Computed values

hybrid DFT (HSE06) gives the complex formed by a hydrogen interstitial defect and a sulfur-for-arsenic substitution in GaAs (charge +1, spin 1/2, about C3v symmetry, nucleus: As with 4 Ga at 2.42 to 2.45 Å, 4.57 Å from the atom with the most spin, mean of 3 alike) (remark: this charge is never the stable one; the isotropic part lacks core polarization; in a test radical the isotropic part was over 25% off the all-electron value) a ⁷⁵As hyperfine principal component A1 (ordered by increasing magnitude) of 7.58 MHz, a ⁷⁵As A-tensor principal value (second largest in magnitude) of 10.7 MHz and a largest-magnitude principal value of the ⁷⁵As hyperfine tensor of 51.0 MHz.